HSE06-D3(BJ)//r²SCAN+rVV10 run on 2×1-reconstructed Si(001) with all other surface sites terminated by Cl, reaction SnCl2(g) → SnCl2* (addition to dangling bonds; the Sn atom bridges the two sites) at the two atoms of one dimer (bare Ge and bare Ge), calculated in a cell of 2.36 square nanometers (remark: not checked against measurements; one of the step's bonds has already formed) finished: adsorption energy before reaction (negative if bound) = -1.08 eV
RPBE//r²SCAN+rVV10 run on β-Si3N4(0001) functionalized with 6.0 NH2 and 6.0 NH per square nanometer, reaction N-AlEt2* + N2H4 → N-AlEt(NHNH2)* + C2H6 (co-reactant's ligand exchange; following N-H* + AlEt3 → N-AlEt2* + C2H6; the grafted Al is bonded to one N and two NH2 of the surface), calculated in a cell of 1.50 square nanometers (remark: not checked against measurements) finished: adsorption energy before reaction (negative if bound) = -0.05 eV, reaction energy (from the separated reactants to the separated products) = -0.98 eV, reaction energy (from the separated reactants to the separated products, at the best site found) = -1.47 eV, reaction energy (from the separated reactants to the adsorbed products, before desorption) = -0.83 eV, desorption energy of the gaseous product = -0.15 eV
r²SCAN+rVV10 run on hydrogen-covered GaN(000-1), reaction GaCl(g) + H* → GaHCl* (insertion in a surface bond) at a surface N atom, 0.75 ML H coverage, 1.05 nm² surface cell (remark: not checked against measurements) finished: adsorption energy before reaction (negative if bound) = -1.56 eV, reaction energy (from the separated reactants to the product) = -1.04 eV
r²SCAN+rVV10 run on low-cristobalite SiO2(101) carrying 4.9 single (Q³) SiOH groups per 100 Å², reaction O-Al(iBu)2* + H2O → O-Al(iBu)(OH)* + isobutane (co-reactant's ligand exchange; following O-H* + Al(iBu)3 → O-Al(iBu)2* + isobutane; the grafted Al is bonded to one O and one OH of the surface), calculated in a cell of 1.63 square nanometers (remark: not checked against measurements; includes a rearrangement of the surface) finished: adsorption energy before reaction (negative if bound) = -0.97 eV
HSE06-D3(BJ)//r²SCAN+rVV10 run on clean Si(111)-2×2 adatom surface, reaction Al(CH3)3(g) → Al(CH3)2* + CH3* (dissociative adsorption; Al(CH3)2 goes to the Si rest atom and CH3 to the Si adatom) at an adatom and the nearest rest atom (bare Si and bare Si), cell cross-section 1.54 nm² parallel to the surface (remark: not checked against measurements) finished: adsorption energy before reaction (negative if bound) = -1.27 eV, reaction energy (from the separated reactants to the product) = -2.58 eV
RPBE//r²SCAN+rVV10 run on otherwise bare AlN(10-10), reaction H2(g) + Cl* → H* + HCl(g) (exchange with a surface group; the molecule's H atom bonds to the surface group's Cl atom, and the rest of the molecule stays on the surface) at a surface Al atom, next to an H-covered N atom, in-plane cell area 1.23 nm² (remark: not checked against measurements) finished: adsorption energy before reaction (negative if bound) = -0.06 eV, reaction energy (from the separated reactants to the separated products) = 2.09 eV
r²SCAN+rVV10 run on hydroxylated wurtzite ZnO(10-10), with 3.0 terminal OH, 3.0 bridging OH and 3.0 H2O per nm², reaction O-H* + SiH2Cl2 → O-SiH2Cl* + HCl (first ligand exchange), 1.34 nm² cell (remark: not checked against measurements) finished: adsorption energy before reaction (negative if bound) = -1.10 eV, reaction energy (from the separated reactants to the separated products) = -0.41 eV, reaction energy (from the separated reactants to the separated products, at the best site found) = -0.47 eV, reaction energy (from the separated reactants to the adsorbed products, before desorption) = -0.70 eV, desorption energy of the gaseous product = 0.29 eV
rev-vdW-DF2//r²SCAN+rVV10 run on (2×1)-reconstructed Ge(100) surface with each dimer atom capped by a single Br, etch step Br2(g) → Br (on a further Ge) + Br (on the site's neighbour Ge and the site's own Ge), with the surface's Ge-Ge (the named bond) parted (the first reaction of Br2 near the Ge-Ge back bond of (*Ge)2(*GeBr)GeBr), computational cell spanning 1.28 nm² in the surface plane (remark: not checked against measurements) finished: adsorption energy before reaction (negative if bound) = -0.27 eV, reaction energy (from the separated reactants to the product) = -0.39 eV
rev-vdW-DF2//r²SCAN+rVV10 run on bare MgO(100), ligand transfer O* + NbCl5 → O-NbCl4* + Cl*, which hands Cl to a top Mg atom (originally bonded to 5 O), 1.41 nm² cell (remark: not checked against measurements) finished: adsorption energy before reaction (negative if bound) = -2.29 eV
r²SCAN+rVV10 run on hydroxylated monoclinic HfO2(-111) with 2.3 terminal and 2.3 bridging OH/nm², reaction Ni(CO)4 → Ni(CO)3* + CO (neutral ligand's displacement), cell cross-section 1.31 nm² parallel to the surface (remark: not checked against measurements) finished: adsorption energy before reaction (negative if bound) = -0.82 eV, reaction energy (from the separated reactants to the separated products) = 0.27 eV, reaction energy (from the separated reactants to the separated products, at the best site found) = 0.18 eV, reaction energy (from the separated reactants to the adsorbed products, before desorption) = -0.34 eV, desorption energy of the gaseous product = 0.61 eV
rev-vdW-DF2//r²SCAN+rVV10 run on bare Co(0001), etch step SF6(g) → F (on 3 Co) + SF5 (on 2 Co), where the SF5 is held only through its F, with no bond from its S to the surface (SF6 breaking its S-F bond), 0.84 nm² cell (remark: not checked against measurements) finished: adsorption energy before reaction (negative if bound) = -0.18 eV, reaction energy (from the separated reactants to the product) = -2.55 eV
HSE06-D3(BJ)//r²SCAN+rVV10 run on bare (010) surface of β-Ga2O3, etch step *GaBr2 + HBr(g) → *GaBr2-Br + H (on 1 O) (HBr splitting its H-Br bond; once the site has reacted with 2 HBr), computational cell spanning 1.37 nm² in the surface plane (remark: not checked against measurements; the surface is metastable, as it has a lower form) finished: adsorption energy before reaction (negative if bound) = -0.41 eV
RPBE//r²SCAN+rVV10 run on (01-12) surface of InF3, ligand transfer F* + AlCl3 → Cl* + AlFCl2, which hands Cl to a top In atom (originally bonded to 6 F), simulation cell with a 1.17 nm² cross-section parallel to the surface (remark: not checked against measurements) finished: adsorption energy before reaction (negative if bound) = -1.11 eV, reaction energy (from the separated reactants to the separated products) = -0.43 eV, reaction energy (from the separated reactants to the adsorbed products, before desorption) = -0.66 eV, desorption energy of the gaseous product = 0.23 eV
RPBE//r²SCAN+rVV10 run on (111) surface of CaF2, ligand transfer F* + HCl → Cl* + HF, which hands Cl to a top Ca atom (originally bonded to 7 F), simulation cell with a 1.52 nm² cross-section parallel to the surface (remark: not checked against measurements) finished: adsorption energy before reaction (negative if bound) = 0.02 eV, reaction energy (from the separated reactants to the separated products) = 0.01 eV, reaction energy (from the separated reactants to the adsorbed products, before desorption) = -0.12 eV, desorption energy of the gaseous product = 0.13 eV
r²SCAN+rVV10 run on unmodified (001) face of monoclinic-phase ZrO2, etch step CH2F2(g) → CH2F (on 1 O and 1 Zr) + F (on 2 Zr), with the surface's Zr-O parted (CH2F2 breaking its C-F bond), simulation cell with a 1.07 nm² cross-section parallel to the surface (remark: not checked against measurements; the surface is metastable, as it has a lower form) finished: adsorption energy before reaction (negative if bound) = -0.79 eV, reaction energy (from the separated reactants to the product) = -3.41 eV
ωB97M-V//r²SCAN+rVV10 run on bare AlSb(110) surface, reaction CCl4(g) → CCl3* + Cl* (dissociative adsorption; CCl3 goes to the Sb atom and Cl to the Al atom) at two bonded surface atoms (bare Al and bare Sb), cell cross-section 1.61 nm² parallel to the surface (remark: not checked against measurements) finished: adsorption energy before reaction (negative if bound) = -0.49 eV, reaction energy (from the separated reactants to the product) = -2.70 eV